DFT results

formula  space group  theory  electron effective mass at 10° from the b axis [m_e]  effective mass of electrons at an angle of 32° to [1−10] [m_e]
C12H22Cl2CoN2O12  No. 2  r2SCAN+U+rVV10  10  15